Crystal  Symmetry  System  Theory  Remark  Result
Ga-Zn-O in the amorphous phase (Ga:Zn at. ratio 1:1)  -  Ga atom (bonded to 4 O; 3.78 Å from the defect) at an O vacancy holding two H (charge 0; as two H on metals; the missing O was bonded to 2 Ga and 1 Zn; nearest metals Ga at 1.8 Å, Ga at 2.1 Å, Zn at 2.1 Å, Ga at 3.5 Å and Zn at 3.7 Å)  LAK on r2SCAN geometries  such values missed their lab check; a learned potential made the glass  ⁷¹Ga quadrupole coupling constant (C_Q) -20.5 MHz
gaseous Ru(dmpd)2  -  name: bis(2,4-dimethylpentadienyl)ruthenium  binary-encounter-Bethe (BEB) theory on G0W0 levels//ωB97X-D3(BJ)  not checked against measurements  σ_max (total electron-impact ionization) 46.6 Å²; electron energy at which the ionization cross section peaks 70 eV
one Ca atom on free-standing graphene with a six-atom hole (one ring) whose 6 rim atoms each carry one F  -  -  rev-vdW-DF2 on r2SCAN+rVV10 geometries  not checked against measurements; a trap on the path costs more to leave; leaving the opening costs more  ΔE‡ for passage through the sheet, relative to the landing site 0.02 eV
the reaction SiH2I2* → SiHI2* + H* on Ru/Si-terminated CsCl-type RuSi(110) precovered with 3.1 PF3 per nm²  -  0.97 nm² cell  optB88-vdW//rev-vdW-DF2  the same calculation in rev-vdW-DF2 missed its lab check on clean surfaces' barriers  reverse activation barrier from the separately adsorbed products 1.01 eV; transition-state energy referenced to the vapour-phase reactant -0.75 eV
bixbyite In2O3  Ia-3, cubic  substitutional Mo impurity at the In site adjacent to a substitutional Si impurity at the In site, charge +2, spin 1, on the In site with 6 O at a mean 2.19 Å and the In site with 6 O at a mean 2.19 Å, about C1 symmetry, nucleus: In with 6 O at 2.16 to 2.33 Å, 3.41 Å from the atom with the most spin  HSE  the isotropic part lacks core polarization  smallest-magnitude principal value of the ¹¹⁵In hyperfine tensor 79.0 MHz; intermediate-magnitude principal value of the ¹¹⁵In hyperfine tensor 79.4 MHz; ¹¹⁵In HFC tensor principal value of greatest magnitude 83.1 MHz
cubic In3AlAs4  P-43m, cubic  substitutional Re impurity at the Al site, chemically ordered alloy, elemental reservoirs (Δμi = 0 for all species)  r2SCAN+rVV10 with HSE06 band edges  not checked against measurements  E_form (EF at midgap) 3.58 eV; equilibrium charge state for a mid-gap Fermi level 1 e
AlN with dual cation substitution by Zn (8.33%) and Ti (8.33%) in the layered-hexagonal (h-BN-type) phase, layers held planar  -  epitaxial constraint: wurtzite-phase (0001), biaxial strain +3%, single quasirandom configuration, Al40Zn4Ti4N48  r²SCAN  not checked against measurements  cell length a 3.235 Å; c-axis lattice constant 4.321 Å
Hf0.5Zr0.5O2 in the orthorhombic Pbcn structure with 12.5% Al and 6.25% W substitution on the cation sublattice  -  no applied stress, one SQS realization with cell contents Hf13Zr13Al4W2O64  r2SCAN+rVV10  -  effective coordination number of aluminum 5.5; mean interatomic distance from Al to its bonded neighbors 1.937 Å; effective coordination number of hafnium 5.7; mean interatomic distance from Hf to its bonded neighbors 2.071 Å; effective coordination number of zirconium 5.7; mean interatomic distance from Zr to its bonded neighbors 2.089 Å
amorphous In-Ga-Zn oxide (In:Ga:Zn = 1:1:4)  -  Ga atom (bonded to 4 O; 3.11 Å from the defect) at an O vacancy with one H 3.0 Å away (charge -1; as H on metal; the missing O was bonded to 1 In and 2 Zn; the metals nearest to the vacant site are In at 1.5 Å, Zn at 1.7 Å, Zn at 2.6 Å, Ga at 3.1 Å and Zn at 3.1 Å)  r²SCAN  not checked against measurements; a learned potential made the glass; metals trap two of the electrons, and in HSE06 such forms are almost never as stable as charge +1; without the cell's charged background, about 0.2 eV higher per unit of positive charge; with the core hole its sign may differ  Ga 1s binding energy shift without final-state effects, relative to the Ga average in the defect-free film 0.19 eV; initial-state ΔBE(Ga 1s) vs. the same atom without the defect 0.10 eV
cubic CoAl  Pm-3m, cubic  bound He–vacancy pair, with the vacancy on the Co site,, He coordinated by 8 Al and 6 Co  r2SCAN+rVV10 on rescaled r2SCAN geometries  not checked against measurements; run without spin, though r2SCAN would give the crystal moments  interstitial He–vacancy binding energy without zero-point correction (positive = attractive) 3.80 eV; vacancy trap binding energy for the helium interstitial (attraction positive, r2SCAN ZPVE included) 3.80 eV
monoclinic HfO2  P21/c, monoclinic  substitutional Al impurity at the Hf site adjacent to a substitutional S impurity at the O site, charge +3, at a 3-fold site of O, C1 symmetry, local vibrational mode: the 2nd highest of 2, mainly a stretch of O-S  PBEsol at r2SCAN's lattice  its lab check passed, but had no case like this; may lie within the host's longitudinal optical band  harmonic frequency 833 1/cm
Si(100)-(2×1), with one NH2 and one H on each dimer, and every NH2 on the same side of the row  -  Zr atom (bonded to 4 N, and to N of the surface) of intact adsorbed Zr(NMe2)4, coverage 0.85 per nm²  r2SCAN+rVV10  -  d_min(Zr–N) 2.05 Å; max. Zr-N bond distance 2.13 Å; interatomic distance of the Zr-N bond (adsorbate to substrate) 2.59 Å; z coordinate relative to the highest non-hydrogen atom of the slab without adsorbate 2.5 Å
F⁻-induced Al–N bond scission in the AlN model cluster AlCl2(H2O)-NHAl(OH)2(H2O) in water  -  explicit solvation by 3 further H2O, 1 mol dm⁻³ etchant, mechanism in which the metal first coordinates the new ligand  B3LYP-D4/C-PCM  this method missed its lab check; the metal has fewer neighbors than in many solids, so may react far more easily than its film; the metal may hold too few waters; ωB97M-V's barriers on metals are below measured ones; forms with a further bridge, which can be much lower, were left out  G(top) − G(bottom) at 25 °C for the two points that set the ωB97M-V barrier 44.6 kJ mol⁻¹
amorphous InGaZnO_x (In/Ga/Zn molar ratio 2/1/2)  -  O atom (bonded to 2 In and 1 Zn; 2.03 Å from the defect) at interstitial H (charge -1; as a hydroxyl; nearest metals Zn at 2.4 Å, In at 2.5 Å, Zn at 2.7 Å, In at 2.9 Å and In at 3.0 Å)  LAK on r2SCAN geometries  such values missed their lab check; a learned potential made the glass; it may ionize in a larger cell; metals trap two of the electrons, and in HSE06 such forms are almost never as stable as charge +1  ¹⁷O QCC (C_Q) 4.89 MHz
fluorine adatom defect on an unsupported 2H-WS2 monolayer with 2% in-plane biaxial tensile strain  -  -  r2SCAN+rVV10  not checked against measurements  binding energy of the free neutral atom to the sheet (positive if bound) 1.34 eV
zinc-blende GaP  F-43m  Li on Ga's site, charge -1, spin 1/2, about C3v symmetry, nucleus: Ga with 4 P at 2.34 to 2.38 Å, 2.34 Å from the atom with the most spin, mean of 3 alike  r2SCAN on HSE06 geometries  the isotropic part lacks core polarization; in a test radical the isotropic part was over 25% off the all-electron value  isotropic hyperfine parameter a(⁶⁹Ga) -39.9 MHz; axial hyperfine coupling constant b of ⁶⁹Ga (with A∥ = a + 2b) 2.07 MHz
wurtzite AlN  -  substitutional Li impurity at the Al site adjacent to a substitutional O impurity at the N site, charge -1, atom: Al with 1 O at 1.85 Å and 3 N at 1.87 to 1.88 Å, 1.8 Å from the defect  r2SCAN ΔSCF  such values missed their lab check, which had only other elements  ΔBE(Al 2p) vs. defect-free bulk 0.18 eV; Al 2p initial-state CLS vs. defect-free bulk 0.08 eV; final-state relaxation contribution to the Al 2p BE shift from the perfect-lattice value 0.10 eV
SiO2 on Si(001) (model 3)  -  Si dangling bond (backed by three Si, a centre of the Pb family) with added OH near the interface, 0.9 Å into the Si from interface 1  HSE  one site in one model; the passivant also bonds to other atoms; its rebonding leaves an atom further out short of a bond; its depth differs with its charge  total spin magnetic moment (q = +1) 1 Bohr magnetons; max. Hirshfeld spin per atom (Si, q = +1) 0.55 Bohr magnetons
gaseous Ni(CO)2(NCMe)  -  name: (acetonitrile)dicarbonylnickel  binary-encounter-Bethe (BEB) theory on Hartree-Fock orbitals with an ωB97M-V threshold  not checked against measurements; its ionization threshold is unsure  σ_max (total electron-impact ionization) 13.8 Å²; electron energy at which the ionization cross section peaks 102 eV
In-Zn-O in the amorphous phase (In:Zn at. ratio 1:1)  -  In atom (bonded to 6 O; 3.49 Å from the defect) at an O vacancy with one H 2.0 Å away (charge -1; as H on metal; the missing O was bonded to 3 In and 1 Zn; the metals nearest to the vacant site are Zn at 1.5 Å, In at 2.0 Å, In at 2.3 Å, In at 2.8 Å and In at 3.0 Å)  LAK on r2SCAN geometries  such values missed their lab check, which had only other elements; a learned potential made the glass; it may ionize in a larger cell; metals trap two of the electrons, and in HSE06 such forms are almost never as stable as charge +1  ¹¹⁵In quadrupolar coupling constant C_Q 135 MHz
clean (110) face of In0.5Ga0.5As  -  reaction AsH3(g) → AsH2* + H* (dissociative adsorption; AsH2 goes to the Ga atom and H to the As atom) at two bonded surface atoms (bare Ga and bare As), 1.46 nm² surface cell  r2SCAN+rVV10  one random arrangement of the alloy  Bader charge of reacting Ga (TS) 0.73 e; Bader charge of reacting H (TS) -0.15 e
wurtzite ZnO  P63mc, hexagonal  substitutional Al impurity at the Zn site adjacent to a substitutional Cu impurity at the Zn site, lowest-energy structure taken separately for each charge  HSE  not checked against measurements  formation energy relative to the unstrained crystal at -1.5% hydrostatic volume strain, defect charge 0 -28 meV; formation energy relative to the unstrained crystal at +1.5% hydrostatic volume strain, defect charge 0 21 meV; change in defect formation energy at -2% biaxial strain in the (001) plane for charge state 0 -65 meV; change in defect formation energy at +2% biaxial strain in the (001) plane for charge state 0 22 meV; strain-induced shift in formation energy for the lowest-energy defect orientation, uniaxial stress along [100], -1% strain, q = 0 -13 meV; strain-induced shift in formation energy for the lowest-energy defect orientation, uniaxial stress along [100], +1% strain, q = 0 -6 meV
Si dangling bond (backed by three C) with added SH near the interface of Al2O3 on 4H-SiC(0001)  -  d = 0.9 Å into 4H-SiC, interface 1: Al2O3/Si-face 4H-SiC(0001)  HISS  one site in one model; a metastable level in HSE06; a lower structure may be missing; the passivant also bonds to other atoms; the passivant doesn't stay bonded at the defect; the defect moves or rebonds away from this site; its depth differs with its charge; the same calculation in HSE06 missed its lab check  thermodynamic charge-state transition energy (+2/+1) measured from the valence band top of 4H-SiC 1.03 eV
tetragonal (P42/nmc) ZrO2  -  clamped to the polar phase's (101) plane at -1% biaxial strain, in its own lowest orientation  HSE06 on r2SCAN+rVV10 geometries  the same calculation in r2SCAN+rVV10 missed its lab check  energy relative to the polar orthorhombic Pca2_1 film 31.9 meV per formula unit
AlN with dual cation substitution by Zn (16.7%) and Ti (16.7%) in the layered-hexagonal (h-BN-type) phase, layers held planar  -  epitaxial constraint: wurtzite-phase (0001), biaxial strain 0%, single quasirandom configuration, Al32Zn8Ti8N48  r²SCAN  not checked against measurements  relative energy with respect to the wurtzite film 334.5 meV per formula unit
m-ZrO2 (001) slab in vacuum (P21/c, 6 cation layers)  -  bare 2×1 supercell of 54 Å² with 2 Al substituting for Zr and 1 O vacancy, dopants in cation layer 2 from the surface  LDA on r2SCAN+rVV10 geometries  not checked against measurements  dissolution energy of α-Al₂O₃ in the host, with monoclinic ZrO2 expelled 0.894 eV per Al; vacuum-level offset of the doped film minus that of the undoped film (dopant-side face relative to the opposite face) 0.47 eV
amorphous InGaZnO_x (In/Ga/Zn molar ratio 2/3/1)  -  Zn atom (bonded to 4 O; 2.56 Å from the defect) at interstitial H (charge -1; as H on metal; nearest metals Ga at 1.9 Å, Ga at 2.0 Å, In at 2.0 Å, Zn at 2.6 Å and In at 3.3 Å)  r²SCAN  not checked against measurements; a learned potential made the glass; usually not the lowest form at this charge; without the cell's charged background, about 0.2 eV higher per unit of positive charge; with the core hole its sign may differ  Zn 1s binding energy shift without final-state effects, relative to the Zn average in the defect-free film 0.23 eV; initial-state ΔBE(Zn 1s) vs. the same atom without the defect 0.09 eV
6-layer stack of BN in Ab Bc Ab Ca Ab Bc stacking  -  stacking sequence read from the bottom up, capital letters denote anions  HSE06-D3(BJ) on r2SCAN+rVV10 geometries  not checked against measurements  potential step ΔV (upper minus lower vacuum) 108.6 mV; 2D sheet polarization normal to the plane (positive toward the top) 0.962 pC/m
hexagonal La2O3  -  substitutional Zr impurity at the La site adjacent to interstitial O, charge 0, spin 1/2, about Cs symmetry, nucleus: O with 1 Zr at 2.02 Å, 1 O at 2.12 Å and 2 La at 2.47 Å, part of the defect, 2.12 Å from the atom with the most spin  HSE  this charge is never the stable one  oxygen-17 hyperfine interaction tensor eigenvalue closest to zero -7.11 MHz; oxygen-17 hyperfine interaction tensor eigenvalue with the middle absolute value -8.19 MHz; ¹⁷O A-tensor eigenvalue of largest magnitude -225 MHz; core-polarization contribution to the ¹⁷O isotropic hyperfine coupling constant 62.5 MHz
θ-Al2O3  C2/m, monoclinic  substitutional N impurity at the O site adjacent to interstitial H, charge -1, spin 1/2, on the O site with 3 Al at a mean 1.83 Å, about Cs symmetry, nucleus: Al with 6 O at 1.78 to 2.03 Å, 4.69 Å from the atom with the most spin  r2SCAN on HSE06 geometries  this charge is never the stable one  quadrupole coupling constant CQ(²⁷Al) -8.37 MHz; atomic spin population (Voronoi partitioning) 0.013 electrons
reaction Zr(C2H4)CpCl2* → ZrCpCl2* + C2H4* on Al-terminated D023-ZrAl3(110)  -  -  rev-vdW-DF2  this method puts whole depositions too far uphill  ΔrE for separately adsorbed species -0.40 eV
Ga2O3 (amorphous)  -  Ga atom (bonded to 4 O; 3.95 Å from the defect) at an O vacancy holding one H (charge +1; as H on metal; the missing O was bonded to 3 Ga; nearest metals Ga at 1.7 Å, Ga at 1.9 Å, Ga at 2.8 Å, Ga at 2.9 Å and Ga at 3.2 Å)  r²SCAN  such values missed their lab check; a learned potential made the glass  ⁷¹Ga quadrupole coupling constant (C_Q) 17.3 MHz; η (EFG) 0.39